DFT results

Formula & Symmetry & System & Theory & Mean nearest-neighbour (NN) spacing [Å] & Slab thickness between the outermost nuclei [Å] & Shortest interatomic distance [Å] \\
\hline
(001)-oriented cubic CoSe$_2$ surface & Fd$\bar{3}$m & 7.2 Å film & DFT-PBEsol & 2.261 & 4.776 & 2.202 \\